Simulation summary

| Formula | Space group | System | Functional | Result |
|---|---|---|---|---|
| CdSeTeZn | P3m1, no. 156 | biaxial ε∥ = -3%, (0001) plane | r²SCAN+D3(BJ)+SOC | E(ε) − E(0) 14.94 meV/atom; ⟨σ∥⟩ (tension positive) -2.939 GPa |
| GaIn₃SSe₃ | Cm, no. 8 | uniaxial [001] strain of +1.5% | DFT-LDA | E(ε) − E(0) 1.245 meV/atom; uniaxial stress σ (positive in tension) 1.006 GPa |